Calculated properties

Crystal  Symmetry  System  Theory  Density of states at the Fermi level [states/(eV atom)]
CuAl2 (copper dialuminide)  I4/mcm  Ti randomly substituted for Al, 11.9 defects per 100 lattice sites, i.e. 18% of the Al sublattice  LDA on PBEsol geometries  0.52